{"compound": "monoclinic HfO2", "space_group": "P21/c", "system": "interstitial Rh, in its lowest form at each charge", "method": "HSE06", "remark": "not checked against measurements", "min eig(Pij), elastic dipole tensor, q = +1, EF − E_VBM = 0 (positive for expansion) [eV]": 5.4, "second-largest principal value of the elastic dipole tensor Pij at q = +1 with the Fermi level at the valence band edge (positive sign for expansion) [eV]": 12.2, "largest principal value of the elastic dipole tensor in charge state +1 with the Fermi level at the VBM (positive for lattice expansion) [eV]": 18.2}
{"compound": "Si", "system": "substitutional indium next to substitutional platinum, ground-state structure at each charge state q", "method": "r²SCAN", "lowest principal value of the force dipole tensor at defect charge q = 0 (positive when it dilates the crystal) [eV]": 2.1, "second-largest principal component of the elastic dipole tensor for charge state 0 (positive if the defect expands the lattice) [eV]": 4.1, "elastic dipole tensor, max. principal value (q = 0, > 0 for expansion) [eV]": 12.3}
{"compound": "m-ZrO2", "system": "carbon atom occupying an oxygen lattice site next to a scandium atom occupying a zirconium lattice site, ground-state structure at each charge state q", "method": "HSE06", "remark": "the pair may not be bound; not checked against measurements", "min eig(Pij), elastic dipole tensor, q = -3, EF − E_VBM = 0 (positive for expansion) [eV]": 3.2, "second-largest principal value of the elastic dipole tensor Pij at q = -3 with the Fermi level at the valence band edge (positive sign for expansion) [eV]": 7.5, "largest principal value of the elastic dipole tensor in charge state -3 with the Fermi level at the VBM (positive for lattice expansion) [eV]": 19.3}
{"compound": "4H-SiC", "system": "sulfur atom occupying a carbon lattice site next to interstitial carbon, ground-state structure at each charge state q", "method": "r²SCAN", "remark": "not checked against measurements", "min eig(Pij), elastic dipole tensor, q = +1, EF − E_VBM = 0 (positive for expansion) [eV]": 12.3, "second-largest principal value of the elastic dipole tensor Pij at q = +1 with the Fermi level at the valence band edge (positive sign for expansion) [eV]": 25.1, "largest principal value of the elastic dipole tensor in charge state +1 with the Fermi level at the VBM (positive for lattice expansion) [eV]": 53.6}